{"compound": "Mg2RuIn", "space_group": "Immm, orthorhombic", "method": "r2SCAN meta-GGA", "absorption of a small sphere in water (400 to 700 nm) [μm²/μm³]": 11, "absorption of a small sphere in water (700 to 1350 nm) [μm²/μm³]": 7.7}
{"compound": "La3Zn2In3", "space_group": "Immm, orthorhombic", "method": "r2SCAN meta-GGA", "absorption of a small sphere in water (400 to 700 nm) [μm²/μm³]": 16, "absorption of a small sphere in water (700 to 1350 nm) [μm²/μm³]": 4.5}
{"compound": "Y3Ni7As4", "space_group": "C2/m, monoclinic", "method": "r2SCAN meta-GGA", "absorption of a small sphere in water (400 to 700 nm) [μm²/μm³]": 15, "absorption of a small sphere in water (700 to 1350 nm) [μm²/μm³]": 6.6}
{"compound": "YScIr2", "space_group": "Fm-3m, cubic", "method": "r2SCAN meta-GGA", "absorption of a small sphere in water (400 to 700 nm) [μm²/μm³]": 25, "absorption of a small sphere in water (700 to 1350 nm) [μm²/μm³]": 4.0}